First-principles data

| Compound | Symmetry | Method | Shear modulus μ [GPa] | Young's modulus of elasticity [GPa] |
|---|---|---|---|---|
| K3Na2AlGe2S8 | P1 | DFT (r2SCAN) | 7 | 17 |
| BPH4 | P212121 | r2SCAN+rVV10 | 5 | 12 |